First-principles data

At the HSE06 hybrid DFT level, the K interstitial in indium gallium zinc oxide (space group R3m) (remark: a lower state may be missing; this method missed its lab check) shows a highest stable charge of 1 e and a lowest stable charge of 0.00 e.

At the ωB97M-V//r2SCAN+rVV10 with a CCSD(T) cluster correction level, the etch step (*O)3Si(OH) + H2O(g) + H2O(g) → (*O)2Si(OH)2 + *OH + H2O(g) (H2O breaking the Si-O back bond, with a second H2O as the proton's relay) on amorphous SiO2 surface with an OH density of 4.1 nm⁻² (starting geometry around one Si atom: Si-O bonds of 1.59, 1.61, 1.64 and 1.65 Å, in a cell of 1.45 nm²) (remark: r2SCAN+rVV10 missed its lab check on barriers; a higher saddle may lie on the way; one patch of a glass that a learned potential made; one site of one small amorphous model; the surface is metastable, as it has a lower form) shows an activation barrier (from the adsorbed state) of 1.47 eV, a transition-state energy (relative to the separated reactants) of 0.22 eV and a reverse barrier (from the adsorbed products) of 1.84 eV.

According to HSE06 hybrid DFT, substitutional F on the O site in monoclinic hafnia (3-coordinate O site, mean O–Hf bond length 2.08 Å, spin-only moments 0 μB (charge +1) and 1 μB (charge 0)) (remark: the host also self-traps holes; such energies were too low in their lab check) has a vertical emission energy if radiative (hole capture at charge 0) of 4.52 eV.

At the r2SCAN meta-GGA level, H_i in a-In-Zn-O (In:Zn = 1:2) (averaged across samples, E_F at the CBM, relative to half the H2 energy) (remark: a learned potential made the glass; the activation energy is too high, to judge by measurements) shows a lowest formation energy plus long-range migration barrier (charge +1) of -0.12 eV.

According to r2SCAN ΔSCF on r2SCAN+rVV10 geometries, an N atom (bonded to C and N, and to 2 Mo of the surface) of intact adsorbed benzotriazole on pristine molybdenum (110) substrate (0.89 nm⁻² coverage) (remark: its lab check passed, but had no case like this) has a core-level N 1s binding energy (from the Fermi level, calibrated to one measured line) of 399.40 eV.

At the HSE06 (partly with r2SCAN force constants) + T-matrix and Boltzmann transport level, substitutional Se on the Ge site in zinc-blende Ge0.5Si0.5 (ordered cell, 1 × 10²⁰ defects per cm³, each with charge +1 and 1 unpaired spin, no phonon scattering by free carriers) (remark: the same calculation in r2SCAN missed its lab check on dopants that give free carriers; leaves out scattering by the defect's spin or reorientation; from a small supercell, whose images affect the defect strongly; the real, disordered material conducts heat much less well) shows a lattice thermal conductivity at 200 K of 56.5 W/(m K), a lattice thermal conductivity at 400 K of 35.1 W/(m K) and a lattice thermal conductivity at 600 K of 27.1 W/(m K).

At the ωB97M-V//r2SCAN+rVV10 level, MeSO3H adsorbed on β-Si3N4(0001) with 6.0 F and 6.0 NH per nm² (associative (non-dissociative) adsorption at 0.67 nm⁻²) (remark: not checked against measurements) shows an adsorption energy (negative if bound) of -0.75 eV.

At the r2SCAN ΔSCF on r2SCAN+rVV10 geometries level, a C atom (in C2H5Al; bonded to 2 H, C and Al) of reacted AlEt3 (split into C2H5Al (on W) and 2 × C2H5 (on W)) on pristine tungsten (110) substrate (0.88 nm⁻² coverage) (remark: not checked against measurements; other products may be lower; a charge-transfer final state, so the main line may lie higher) shows a core-level C 1s binding-energy shift (relative to C bonded to 2 H, C and Al in gaseous AlEt3, after adding the adsorbate-free surface's work function) of -0.76 eV and a final-state (screening) part of the C 1s shift (relative to C bonded to 2 H, C and Al in gaseous AlEt3, after adding the adsorbate-free surface's work function) of -1.94 eV.